Computed values

Crystal  Case  Method  Remark  Result
2×1-reconstructed Si(001), otherwise H-terminated  reaction H2Se(g) → SeH* + H* (dissociative adsorption) at the two atoms of one dimer (bare Si and bare Si), 2.36 nm² cell  r2SCAN+rVV10  this method missed its lab check on barriers; no saddle was found; the barrier from the intact adsorbed state is unknown  reaction barrier referenced to the starting point of the path 0.00 eV
α-cristobalite SiO2(101) slab with 4.9 single Si–OH groups per square nanometer of surface  reaction O-SiHCl2* + NH2 → O-SiCl2* + NH3 (hydrogen abstraction by a radical; following O-H* + SiHCl3 → O-SiHCl2* + HCl; the grafted Si is bonded to one O of the surface), 1.63 nm² cell  RPBE//r2SCAN+rVV10  not checked against measurements; depends by tenths of an eV on whether the radical is hydrogen-bonded; depends on whether the radical takes a hydrogen bond  forward barrier from the adsorbed state 0.07 eV; TS energy relative to isolated reactants 0.07 eV; activation barrier for the reverse reaction, starting from the adsorbed products 0.93 eV; overall activation energy (maximum energy increase from any state to any later state, including desorption) 0.07 eV
Si (001) (clean, 2x1, top 3 layers Ge)  reaction SiHCl3(g) → SiHCl2* + Cl* (dissociative adsorption; the two halves go to the two atoms of one dimer) at whichever two nearby dimer atoms give the lowest path (bare Ge and bare Ge), 2.36 nm² cell  rev-vdW-DF2//r2SCAN+rVV10  r2SCAN+rVV10 missed its lab check on barriers  E_a (relative to the adsorbed state) 0.47 eV; E_TS relative to separated reactants 0.11 eV; E_a,rev 1.46 eV; effective energy barrier (largest climb from any state to any later state on the path) 0.47 eV
amorphous Si3N4 with 4.3 NH2 and 4.3 NH per nm²  reaction N-H* + ZrCp(NMe2)3 → N-Zr(C5H5)(NMe2)2* + HNMe2 (ZrCp(NMe2)3 = (cyclopentadienyl)tris(dimethylamido)zirconium), 1.16 nm² cell  r2SCAN+rVV10  this method missed its lab check on barriers; its edge-sharing tetrahedra may be unusually reactive; one patch of a glass that a learned potential made; the slab has a lower form  activation energy E_a referenced to the adsorbed state 0.50 eV; E_TS relative to the separated reactants -0.60 eV
hydroxylated monoclinic HfO2(001) with 7.6×10¹⁴ cm⁻² bridging OH groups  reaction O-H* + Sn(NMe2)4 → O-Sn(NMe2)3* + HNMe2 (first ligand exchange), 1.06 nm² cell  r2SCAN+rVV10  this method missed its lab check on barriers; a barrierless path may exist; crowded by its periodic images  E_a (relative to the adsorbed state) 0.01 eV; E_TS relative to separated reactants -2.13 eV; E_a,rev (from adsorbed products) 0.17 eV
clean Pt(111) surface  reaction Mo(PhEt)2 → C16H19Mo* + H* (by C-H scission; Mo(PhEt)2 = bis(ethylbenzene)molybdenum), 1.07 nm² cell  rev-vdW-DF2//r2SCAN+rVV10  r2SCAN+rVV10 missed its lab check on barriers; crowded by its periodic images; the adsorbed molecule has a nearly broken bond  activation energy E_a referenced to the adsorbed state 1.07 eV
Cu2O(100) with 5.6×10¹⁴ cm⁻² bridging OH (copper native oxide model)  reaction O-H* + WCl5 → O-WCl4* + HCl, 1.43 nm² cell  HSE06-D3(BJ)//r2SCAN+rVV10  r2SCAN+rVV10 missed its lab check on barriers; a lower, reacted state exists; an electron probably moves on adsorption; includes a rearrangement of the surface; its electronic state is in doubt  activation energy E_a referenced to the adsorbed state 0.58 eV
2×1-reconstructed Ge(100) with OH and H sharing each dimer and no alternation of the OH side along the row  reaction O-H* + BCl3 → O-BCl2* + HCl (first ligand exchange), 1.28 nm² cell  ωB97M-V//r2SCAN+rVV10  r2SCAN+rVV10 missed its lab check on barriers  E_a (relative to the adsorbed state) 0.96 eV; E_TS relative to separated reactants -0.61 eV; E_a,rev (from adsorbed products) 0.55 eV
clean TiN(100) surface  reaction WCl5 → WCl4* + Cl*, 1.16 nm² cell  RPBE//r2SCAN+rVV10  r2SCAN+rVV10 missed its lab check on barriers  activation energy E_a referenced to the adsorbed state 0.94 eV; E_TS relative to the separated reactants -2.28 eV
amorphous Al2O3 surface bearing 7.2 OH groups per nm²  reaction O-H* + MoCp2H2 → O-MoH(C5H5)2* + H2 (MoCp2H2 = bis(cyclopentadienyl)dihydridomolybdenum), 1.11 nm² cell  r2SCAN+rVV10  this method missed its lab check on barriers; one patch of a glass that a learned potential made; the slab has a lower form  activation energy E_a referenced to the adsorbed state 2.58 eV; E_TS relative to the separated reactants 1.45 eV
clean Mo(110) surface  reaction MoCl5 → MoCl4* + Cl* at a full inhibitor layer of methanethiol (bound by MeSH → CH3S* + ½ H2; 7.8 per nm²), less one molecule per cell,, 1.54 nm² cell  r2SCAN+rVV10  not checked against measurements; from a constrained structure, not a true saddle; the adsorbed precursor is ionized, so this holds only at about one per cell; the inhibitors move aside, over an unknown barrier  activation energy E_a referenced to the adsorbed state 0.91 eV